Calculated properties

| Crystal | Symmetry | System | Method | Remark | Result |
|---|---|---|---|---|---|
| vacancy of P beside a vacancy of P across the layer in free-standing monolayer phosphorene | - | - | rev-vdW-DF2 | such values missed their lab check | (0/-) thermodynamic transition level above the valence band edge 1.31 eV; (0/-) thermodynamic transition level below the conduction band edge -0.53 eV; (0/-1) transition level referenced to vacuum -3.85 eV |
| 4H-CSi | - | interstitial Ta atom, in its lowest form at each charge | DD-r2SCAN | not checked against measurements | (2+/+) thermodynamic transition level above the valence band edge 1.75 eV; linear pressure coefficient of ε(+2/+1) − E_VBM 2 meV/GPa; pressure coefficient of the depth of the (+2/+1) charge transition level below the conduction band edge 1 meV/GPa |
| zinc-blende GeSi | F-43m | Si vacancy, an ordered alloy, net spin 2 μB at charge 0 and 3 μB at charge -1, in a metastable form at charge 0 | HSE06 hybrid DFT | the spin is unsure | (0/-) thermodynamic transition level above the valence band edge 0.36 eV; (0/-) thermodynamic transition level below the conduction band edge 0.74 eV |
| ferroelectric LiNbO₃ | R3c | Zn-on-Nb substitution | r2SCAN with HSE06 band edges | the carriers may be the host's own; a charge may not be stable; the host's gap is unsure; the carriers probably lie mostly on the host's atoms | (3+/2+) thermodynamic transition level above the valence band edge 0.52 eV; (3+/2+) thermodynamic transition level below the conduction band edge 4.51 eV |